1. monoclinic PtZrS$_{2}$Se$_{2}$ in Pm: optB88-vdW cell volume per atom 22 A^3/atom